Simulation summary

## Be3Mg (P-6m2)
LDA results
D(E) averaged from about 0.2 eV below to about 0.2 eV above EF: 0.114 states/eV per atom

## ordered CdS0.5Se0.5 (No. 166)
WC results
remark: doubtful
D(E) averaged from about 0.2 eV below to about 0.2 eV above EF: 0.132 states/eV per atom